First-principles data

transition-state theory on rev-vdW-DF2//r2SCAN+rVV10 predicts that the reaction O-H* + Ni(EtCp)2 → O-Ni(EtCp)* + EtCpH (first ligand exchange) on hydroxylated (101) surface of α-cristobalite SiO2, 4.9 OH nm⁻², all single silanols (1.63 nm² supercell) (remark: r2SCAN+rVV10 missed its lab check on barriers; a higher saddle may lie on the way; the products lie above the transition state) has a log10 k (s⁻¹) for barrier crossing from the adsorbed state, 100 °C of 1.1, a log10 k (s⁻¹) for barrier crossing from the adsorbed state, 200 °C of 3.4, a log10 k (s⁻¹) for barrier crossing from the adsorbed state, 300 °C of 4.9 and a log10 k (s⁻¹) for barrier crossing from the adsorbed state, 400 °C of 6.0.